Within PET-MAD-S 1.6 (machine-learned potential), MgTaPt$_{2}$ [P4/mmm] is found to have a bulk modulus of 147 GPa.
WSn2S5Te [P3m1] was studied in r²SCAN+D3(BJ)+SOC, where its electronic density of states near the Fermi level (within about 0.2 eV) equals 0.182 states/eV per atom.
Zr$_{2}$AgCu [P4mm] was studied in MS-PBEl, where its E$_{f}$ equals -0.2 eV per atom.
Within PBEsol, Sr2Ag2SiGe [P4mm] is found to have a bulk modulus of 50 GPa.
ordered Ti$_{3}$Te$_{0.5}$Se$_{1.5}$ [Amm2] was studied in rVV10, where its mean atomic volume equals 20 Å3/atom.
Ca$_{2}$ZnTe$_{3}$ [P$\bar{3}$m1] was studied in PBEsol, where its mean atomic volume equals 28 Å3/atom.
ordered Zr$_{0.5}$Hf$_{0.5}$N [Pmmn] was studied in PET-OMAD-S (machine-learned potential) (remark: without LO-TO splitting), where its highest phonon wavenumber at q = 0 (without LO–TO splitting) equals 551 cm-1.
InAl3PSb3 [Pmm2] was studied in OFR2, where its mean atomic volume equals 28 Å3/atom.